Computed values

a-SiO2 (4.1 OH/nm²), reaction O-[C3H9Si]* + Cu(dmap)2 → O-Cu(dmap)* + [C3H9Si]dmap (Cu(dmap)2 = bis(1-dimethylamino-2-propoxo)copper) at a full inhibitor layer of (dimethylamino)trimethylsilane (bound by SiMe3(NMe2) + H* → SiC3H9* + C2H7N; 2.8 per nm²), 10 Pa gas pressure, 1.45 nm² cell by transition-state theory on rev-vdW-DF2//r²SCAN+rVV10 (remark: not checked against measurements; an unconfirmed saddle; crowded by its periodic images; one patch of a glass that a learned potential made; the slab has a lower form; with estimated vibrations) -> log10 of the net rate per site in s⁻¹, ignoring competing reactions (150 °C) -29.5, log10 of the net rate per site in s⁻¹, ignoring competing reactions (250 °C) -24.9, log10 of the net rate per site in s⁻¹, ignoring competing reactions (350 °C) -21.7
pristine Cu(111), reaction Ru(EtCp)2 → Ru(EtCp)* + EtCp* (Ru(EtCp)2 = bis(ethylcyclopentadienyl)ruthenium) at a full inhibitor layer of 1,3-diisopropylimidazol-2-ylidene (bound by IiPr → IiPr*; 1.3 per nm²), less one molecule per cell,, 10 Pa gas pressure, 1.48 nm² cell by transition-state theory on rev-vdW-DF2//r²SCAN+rVV10 (remark: not checked against measurements; with estimated vibrations) -> Arrhenius activation energy of the reaction from the adsorbed state (250 °C) 2.11 eV, log10 of the rate constant of the reaction from the adsorbed state in s⁻¹ (250 °C) -6.4, log10 of the reverse rate constant in s⁻¹ (250 °C) -0.8, log10 of the reaction probability per collision (250 °C) -15.9
pristine Mo(110), Mo(CO)6 adsorbed on a full inhibitor layer of octylphosphonic acid (bound by OctPO3H2 → PC8H18O3* + ½ H2; 5.9 per nm²), 10 Pa gas pressure, 1.54 nm² cell by transition-state theory on rev-vdW-DF2//r²SCAN+rVV10 (remark: not checked against measurements; with estimated vibrations) -> log10 of the equilibrium fractional coverage by the intact molecule, ignoring reactions (250 °C) -10.4
bare Ru(0001), reaction Cu(hfac)2 → C10HCuF12O4* + H* (by C-H scission; Cu(hfac)2 = bis(hexafluoroacetylacetonato)copper), 1.57 nm² cell by optB88-vdW//r²SCAN+rVV10 (remark: r2SCAN+rVV10 missed its lab check on barriers) -> transition-state energy (relative to the separated reactants) -3.09 eV
clean TiN(100), reaction Ru(tmm)(CO)3 → Ru(tmm)(CO)2* + CO* (Ru(tmm)(CO)3 = tricarbonyl(trimethylenemethane)ruthenium) at a full inhibitor layer of iodoethane (bound by EtI → C2H5* + I*; 1.7 per nm²), less one molecule per cell,, 10 Pa gas pressure, 1.78 nm² cell by transition-state theory on optB88-vdW//r²SCAN+rVV10 (remark: not checked against measurements; an unconfirmed saddle; its electronic state is in doubt; with estimated vibrations) -> Arrhenius activation energy of the reaction from the adsorbed state (250 °C) 0.73 eV, log10 of the rate constant of the reaction from the adsorbed state in s⁻¹ (250 °C) 6.1, log10 of the reverse rate constant in s⁻¹ (250 °C) 0.1, log10 of the forward rate per site in s⁻¹, ignoring the reverse reaction (250 °C) 2.0
amorphous HfO2 with 6.7 F per nm², reaction F* + HfCl4 → Cl* + HfFCl3, 1.19 nm² cell by optB88-vdW//r²SCAN+rVV10 (remark: r2SCAN+rVV10 missed its lab check on barriers; one patch of a glass that a learned potential made; the saddle may be that of another motion; the slab has a lower form) -> transition-state energy (relative to the separated reactants) -1.03 eV
amorphous Al2O3 with 7.2 OH per nm², reaction O-H* + MoF6 → O-MoF5* + HF at a full inhibitor layer of ethanol (bound by EtOH + OH* → C2H5O* + H2O; 5.4 per nm²), 1.11 nm² cell, gas at 10 Pa by transition-state theory on HSE06-D3(BJ)//r²SCAN+rVV10 (remark: not checked against measurements; from a constrained structure, not a true saddle; one patch of a glass that a learned potential made; the slab has a lower form; with estimated vibrations) -> log10 of the rate constant of the reaction from the adsorbed state in s⁻¹ (400 °C) 9.2
H-passivated Si(110) with a single H bonded to every outermost Si atom, reaction MoOCl4 → MoOCl3* + Cl* (opening one of the surface's Si-Si bonds), 1.25 nm² of surface per supercell by HSE06-D3(BJ)//r²SCAN+rVV10 (remark: not checked against measurements; a structure isn't fully relaxed; the path runs on past a lower product) -> reaction energy (from the separated reactants to the adsorbed products) 0.04 eV
pristine W(110), MoCl5 adsorbed on a full inhibitor layer of butylsilane (bound by SiH3(nBu) → SiC4H11* + ½ H2; 4.7 per nm²), 1.48 nm² of surface per supercell by optB88-vdW//r²SCAN+rVV10 (remark: not checked against measurements; the adsorbed precursor is ionized, so this holds only at about one per cell) -> molecular adsorption energy (negative if bound) -1.36 eV
amorphous MoO3 with 4.1 OH per nm² (a model of molybdenum's native oxide), reaction Ru(EtCp)2 → C14H17Ru* + H* (by C-H scission; Ru(EtCp)2 = bis(ethylcyclopentadienyl)ruthenium) at a full inhibitor layer of bis(dimethylamino)dimethylsilane (bound by SiMe2(NMe2)2 + H* → SiC4H12N* + C2H7N; 2.0 per nm²), 1.46 nm² cell, gas at 10 Pa by transition-state theory on optB88-vdW//r²SCAN+rVV10 (remark: not checked against measurements; a structure isn't fully relaxed; from a constrained structure, not a true saddle; its electronic state is in doubt; one patch of a glass that a learned potential made; with estimated vibrations) -> log10 of the reverse rate constant in s⁻¹ (250 °C) 0.7
model Ru native oxide: disordered RuO2 overlayer on Ru(0001), 3.8 OH per nm², bis(tert-butylimido)bis(dimethylamido)molybdenum adsorbed, 1.57 nm² of surface per supercell by r²SCAN+rVV10 (remark: includes a change of the surface's moments; one patch of a glass that a learned potential made) -> shortest distance from the molecule's Mo to the surface's O 2.05 Å, shortest distance from the molecule's N to the surface's Ru 2.07 Å, shortest distance from the molecule's N to the surface's H 1.62 Å, elongation of the molecule's most stretched Mo-N bond on adsorption 10 %, net Bader charge of the adsorbed molecule 0.50 e
amorphous Si3N4 with 4.3 NH2 and 4.3 NH per 100 Å² of surface, MoCl5 adsorbed on a full inhibitor layer of butyltrihydroxysilane (bound by Si(nBu)(OH)3 + NH2* → SiC4H11O3* + NH3; 3.4 per nm²), 1.16 nm² of surface per supercell by HSE06-D3(BJ)//r²SCAN+rVV10 (remark: not checked against measurements; its electronic state is in doubt; one patch of a glass that a learned potential made; the slab has a lower form) -> molecular adsorption energy (negative if bound) -0.68 eV
amorphous WO3 with 4.1 OH per nm² (a model of tungsten's native oxide), carrying the product of O-H* + Ru(acac)2(CO)2 → O-Ru(acac)(CO)2* + Hacac, reaction Ru(acac)(CO)2* + H2 → RuH(CO)2* + Hacac, 10 Pa gas pressure, 1.46 nm² cell by transition-state theory on HSE06-D3(BJ)//r²SCAN+rVV10 (remark: not checked against measurements; one patch of a glass that a learned potential made; the precursor's own reaction is doubtful) -> log10 of the rate constant of desorption of the gaseous product in s⁻¹ (250 °C) 12.9